Computed values

PET-OMat-S (machine-learned potential) predicts that BiTlSe2 (space group R-3m) (remark: without LO-TO splitting) has a highest zone-center phonon of 139 cm⁻¹.

PBEsol predicts that BiScO3 (space group Pnma) (+1.5% uniaxial strain along [100]) has a lattice constant a of 5.930 Å, a lattice constant b of 7.965 Å, a lattice constant c of 5.509 Å, a density of 7.707 g/cm³, a mean distance to the nearest neighbour of 2.141 Å and a shortest distance from Sc to its first shell of neighbours of 2.103 Å.